Calculated properties

monoclinic CaGe₂O₅ | PBEsol | a-axis length: 6.559 Å | b: 8.797 Å | c-axis length: 6.895 Å